ωB97M-V//ωB97X-D3(BJ) predicts that gaseous SiH2FI (name: fluoroiodosilane) has an I(5p) character of the hole left by vertical ionisation of 92 %, a H(1s) character of the hole left by vertical ionisation of 7 % and a r_rms (ionized orbital, vertical ionization) of 1.6 Å.